We ran DFT (r2SCAN) on the (010) monoclinic Ge(SeO3)2 surface (P2_1/c) (outermost layer O, subsurface O, Se, O and Ge) and found that its outward relaxation of surface O atoms relative to the slab center is 0.54 Å.
We ran r2SCAN+rVV10 with HSE06 band edges on a lithium atom occupying a zinc lattice site in orthorhombic CdZn3Se4 (Amm2) (Wyckoff site 2a, (x, y, z) = (0, 0, 0.5), atomic chemical potentials minimizing the defect formation energy) and found that its defect formation energy at mid-gap is -0.08 eV.